{"formula": "cubic aluminium", "sg": "Fm-3m, #225", "case": "migration of a substitutional Ta impurity atom into a neighboring V_Al, jump vector (0, 0.5, 0.5) in fractional coordinates, jump length 2.83 Å", "xc": "GGA-PBEsol", "remark": "not checked against measurements", "energy barrier [eV]": 1.73}
{"formula": "cubic gold", "sg": "Fm-3m, #225", "case": "migration of a substitutional Zr impurity atom into a neighboring V_Au, jump vector (0, 0.5, 0.5) in fractional coordinates, jump length 2.92 Å", "xc": "r²SCAN", "remark": "not checked against measurements; may depend on the cell's size", "energy barrier [eV]": 0.98}